Simulation summary

crystal  system  functional  remark  result
4H-SiC  carbon–chlorine defect pair (C(i)–Cl(C)), h configuration on the C sublattice, M(q = +1) = 0 μ_B, M(q = 0) = 1 μ_B, with the q = +1 state metastable  DD-r2SCAN  it has rearranged away from the named sites; such values missed their lab check  free-to-bound emission linewidth at 0 K (electron capture in charge state +1) 0.43 eV; emission linewidth at 0 K for hole capture by the 0 charge state 0.44 eV
cubic diamond (C)  vacancy–sulfur defect pair (V(C)–S(C)), net magnetization 1 μB (q = -1), 0 μB (q = -2)  HSE06  such values missed their lab check  free-to-bound emission linewidth at 0 K (electron capture in charge state -1) 0.30 eV; emission linewidth at 0 K for hole capture by the -2 charge state 0.30 eV